Computed values

When zinc blende Al0.75Sc0.25N with Si on 18.8% of the cation sites and compensating vacancies on 6.25% of the cation sites (stress-free, one quasi-random Al24Sc12Si9N48 cell) is calculated with HSE06 on r2SCAN+rVV10 geometries (remark: not checked against measurements), the highest filled level relative to the wurtzite phase's (aligned at the anions) is 0.21 eV and the lowest empty level relative to the wurtzite phase's (aligned at the anions) is -0.53 eV.

When (-111) cleavage of Ga2O3 (C2/m, #12) (β-Ga2O3 type, a > c > b, monoclinic angle 104°, cut across a 0.30 Å interlayer spacing, O termination on both faces) is calculated with r2SCAN, the traction (at a rigid opening of 0.15 Å) is 22.5 GPa, the traction (at a rigid opening of 0.3 Å) is 31.8 GPa, the traction (at a rigid opening of 0.45 Å) is 33.9 GPa, the traction (at a rigid opening of 0.6 Å) is 32.0 GPa, the traction (at a rigid opening of 0.8 Å) is 27.4 GPa and the traction (at a rigid opening of 1.05 Å) is 21.2 GPa.

When one Ar atom in bridged organosilica glass (SiCOH) with 25% CH2 and 75% O bridges (simulated as Si32C16O48H32) (TS at the diffusion bottleneck of one supercell, ring containing 8 Si, 2 C and 6 O, centred 1.72 Å from the nearest atom of the undistorted network, closest approach Ar···H 2.66 Å) is calculated with r2SCAN+rVV10 (remark: the glass is a bond-switching model), the Bader charge of Ar is 0.00 e, the largest displacement of an atom of the glass is 1.18 Å and the strain energy of the glass is 0.46 eV.

When the reaction Mo(C2H5)I3* + H* → MoI3* + C2H6* on Mo(110) is calculated with r2SCAN+rVV10//rev-vdW-DF2 (remark: this method puts whole depositions too far uphill; a bond is so stretched that an adsorbate may be little more than its pieces), the reaction energy (each species adsorbed separately) is 0.41 eV.

We ran harmonic transition-state theory on rev-vdW-DF2 on the reaction IrCl* + H* → Ir* + HCl* on Si-terminated IrSi(011) (axes b < a < c) (remark: this method missed its lab check on barriers; only an estimate, as no saddle converged) and found that its log10 of the forward rate constant in s⁻¹ (200 °C, per site at unit coverages) is -4.2, its log10 of the forward rate constant in s⁻¹ (300 °C, per site at unit coverages) is -1.2, its log10 of the forward rate constant in s⁻¹ (400 °C, per site at unit coverages) is 0.8 and its log10 of the backward rate constant in s⁻¹ (300 °C, per site at unit coverages) is 10.6.

When the gas-phase dissociative ionization e⁻ + AlF3(PMe3) → AlF2(PMe3)⁺ + F + 2 e⁻ is calculated with B2GP-PLYP-D3(BJ)//ωB97X-D3(BJ) (remark: not checked against measurements), the thermochemical threshold energy at 0 K is 12.62 eV.

We ran r2SCAN+rVV10 on the etch step (*O)2SiF2 + HF(g) → (*O)SiF3 + *OH (HF breaking the Si-O back bond; once the site has reacted with 1 HF) on amorphous SiO2 surface with 1.4 free OH/nm² (1.45 nm² slab cell, reaction at the Si with starting bonds of 1.58 and 1.58 Å to F and 1.59 and 1.60 Å to O, of which the 1.60 Å one is cleaved) (remark: one patch of a glass that a learned potential made; one site of one small amorphous model; the surface is metastable, as it has a lower form) and found that its change in the cell's outward dipole (with the products adsorbed, from the surface before the step) is 0.10 e Å.

We ran optB88-vdW//rev-vdW-DF2 on atomic N adsorbed on Rh(111) precovered with 4.0 C per nm² (1.01 nm² cell) (remark: the same calculation in rev-vdW-DF2 missed its lab check on clean surfaces) and found that its formation energy (against NH3(g) and H2(g)) is 0.83 eV and its change in adsorption energy from the clean surface (positive if weaker) is 0.46 eV.

When the 17 O atoms (those within 4 Å of the defect) at an O vacancy holding one H (charge -1; as H on metal; the missing O was bonded to 3 In; nearest metals In at 1.5 Å, In at 2.1 Å, In at 2.4 Å, Zn at 2.4 Å and In at 3.6 Å) in indium zinc oxide (amorphous, 2 In per 1 Zn) is calculated with r2SCAN (remark: not checked against measurements; a learned potential made the glass; it may ionize in a larger cell; metals trap two of the electrons, and in HSE06 such forms are almost never as stable as charge +1; includes a lasting rearrangement of the glass; without the cell's charged background, about 0.2 eV higher per unit of positive charge), the mean initial-state O 1s binding-energy shift (relative to the same atoms without the defect) is 0.04 eV.

We ran transition-state theory on CCSD(T)//PBE0-D3(BJ) on the gas-phase reaction BiH2(NiPr2) → BiH3 + iPrN=CMe2 (remark: not checked against measurements) and found that its log10 of the high-pressure rate constant in s⁻¹ (200 °C) is -13.0, its log10 of the high-pressure rate constant in s⁻¹ (300 °C) is -8.4 and its log10 of the high-pressure rate constant in s⁻¹ (400 °C) is -5.1.

We ran r2SCAN+rVV10 on a single Ru adatom on Ta-substituted W(110) (Ta in 1/4 of the top layer) (remark: not checked against measurements; the added element's arrangement is assumed) and found that its hopping diffusion barrier in the easiest direction is 1.205 eV.

We ran PBE0-D3(BJ)//ωB97X-D3(BJ) on the reactant complex of the gas-phase ligand exchange WH2Cp2 + Al(CH3)3 → WH2(CH3)Cp + Al(CH3)2Cp (calculated as a singlet) (remark: not checked against measurements) and found that its enthalpy at 298 K relative to the separated reactants is -69.3 kJ/mol.